Computed values

rutile TiO2 with 2 Sc_Ti and 1 V_O per 8-f.u. cell, lowest-energy configuration found, (001) film under +2% biaxial strain, space group Imm2, ideal rutile axes with a ≤ b; PBEsol on r²SCAN+rVV10 geometries (remark: not checked against measurements); mean Born effective charge of O along a -2.64 e; mean Born effective charge of O along b -2.64 e; mean Born effective charge of O along c -3.13 e
RP Sr5Ti4O13, (001) film at 0% biaxial strain, space group Ccce, the ideal Ruddlesden-Popper cell's axes a ≤ b; PBEsol on r²SCAN+rVV10 geometries (remark: not checked against measurements); mean Born effective charge of O along a -3.16 e; mean Born effective charge of O along b -3.16 e; mean Born effective charge of O along c -2.99 e
superlattice of alternating (110) layers of perovskite SrTiO3 and LaAlO3, 3 and 1 cation planes in turn, stress-free, space group Pmma, pseudocubic axes a ≤ b; PBEsol on r²SCAN+rVV10 geometries (remark: not checked against measurements); mean Born effective charge of O along a -2.98 e; mean Born effective charge of O along b -2.98 e; mean Born effective charge of O along c -3.01 e
perovskite-type BaTiO3, coherent (001) layer, biaxial misfit strain um = +1%, Amm2 phase, pseudo-cubic axes ordered a ≤ b; PBEsol on r²SCAN+rVV10 geometries (remark: not checked against measurements); mean Born effective charge of O along a -2.87 e; mean Born effective charge of O along b -2.87 e; mean Born effective charge of O along c -3.20 e